InPtZr (F-43m, #216), neutral missing Pt atom (v_Pt), supercell of 24 atoms by r2SCAN+SOC → density of states within about 0.4 eV of the Fermi energy 0.969 states/eV per atom